DFT results

Crystal & Space group & Theory & Remark & Excess enthalpy over a mechanical mixture of Fm-3m PbTe and Fm-3m SnTe [meV per atom] \\
\hline
Sn3PbTe4 & #221 & r2SCAN & doubtful: it includes the strain energy of another functional's geometry & 5.786 \\